First-principles data

Calculations on Sc3ZnO (Cmcm) with DFT (r2SCAN) yield a calculated density of 4.32 g cm⁻³, an energy above the convex hull of competing phases of 31 meV atom⁻¹, a cohesive energy E_c of 4.77 eV/atom and a DOS(E_F) of 0.44 per eV per atom.
With DFT (r2SCAN), we obtain for SrIr6Si4 (P-6m2) a calculated density of 13.68 g cm⁻³, an energy above the convex hull of competing phases of 2 meV atom⁻¹, a cohesive energy E_c of 6.51 eV/atom and a DOS(E_F) of 0.28 per eV per atom.
With DFT (r2SCAN), we obtain for thallium terbium telluride (TlTb5Te4) (I4/m) a calculated density of 8.45 g cm⁻³, an energy above the convex hull of competing phases of -1 meV atom⁻¹ and a DOS(E_F) of 0.37 per eV per atom.
Calculations on Ga4SnSb2Te (I-42m) with DFT (r2SCAN) yield a calculated density of 5.43 g cm⁻³, an energy above the convex hull of competing phases of 18 meV atom⁻¹ and a cohesive energy E_c of 2.96 eV/atom.
Calculations on intermetallic Li2Mg (C2/m) with r2SCAN+rVV10 yield a calculated density of 1.03 g cm⁻³, an energy above the convex hull of competing phases of 7 meV atom⁻¹, a cohesive energy E_c of 1.71 eV/atom and a DOS(E_F) of 0.45 per eV per atom.
With r2SCAN+rVV10, we obtain for HgZnS2 (R3m) a calculated density of 6.15 g cm⁻³, an energy above the convex hull of competing phases of 57 meV atom⁻¹ and a cohesive energy E_c of 2.70 eV/atom.
With DFT (r2SCAN), we obtain for Zn2SnO4 (dizinc stannate) (P4122) a calculated density of 6.40 g cm⁻³, an energy above the convex hull of competing phases of 6 meV atom⁻¹ and a cohesive energy E_c of 4.21 eV/atom. Experiment gives Zn2SnO4 (spinel, Fd-3m) a density of 6.393 g/cm³ (X-ray density).
With r2SCAN+rVV10, we obtain for strontium lead oxide (Sr6Pb2O) (P21/c) a calculated density of 5.39 g cm⁻³, an energy above the convex hull of competing phases of 62 meV atom⁻¹ and a cohesive energy E_c of 3.43 eV/atom.